DFT results

DFT-HSE06 run on K3Ce2ScSe6 (C2/m) finished: computed min. direct gap = 3.06 eV
DFT-HSE06 run on IrTaS₄ (Pmn2₁, No. 31) finished: computed min. direct gap = 1.06 eV, bandgap calculated with spin–orbit coupling (SOC) = 0.99 eV, computed minimum vertical band gap in the presence of SOC = 1.05 eV
DFT-HSE06 run on Ta3SBr6Cl (P3m1) finished: computed min. direct gap = 1.59 eV, bandgap calculated with spin–orbit coupling (SOC) = 1.60 eV, computed minimum vertical band gap in the presence of SOC = 1.60 eV
DFT-HSE06 run on OsKTeO₆ (P312, No. 149) finished: computed min. direct gap = 2.16 eV
DFT-HSE06 run on CrFrBr₃ (C2/m, No. 12) finished: computed min. direct gap = 2.56 eV, bandgap calculated with spin–orbit coupling (SOC) = 2.56 eV
DFT-HSE06 run on SrTe₂F₁₁ (Ibam, No. 72) finished: computed min. direct gap = 1.36 eV, bandgap calculated with spin–orbit coupling (SOC) = 1.36 eV
DFT-HSE06 run on Pt₂CaSr₇O₁₂ (R32, No. 155) finished: computed min. direct gap = 4.04 eV, bandgap calculated with spin–orbit coupling (SOC) = 4.03 eV, computed minimum vertical band gap in the presence of SOC = 4.03 eV
DFT-HSE06 run on VSnAgO₅ (C2/c, No. 15) finished: computed min. direct gap = 2.91 eV, bandgap calculated with spin–orbit coupling (SOC) = 2.77 eV, computed minimum vertical band gap in the presence of SOC = 2.85 eV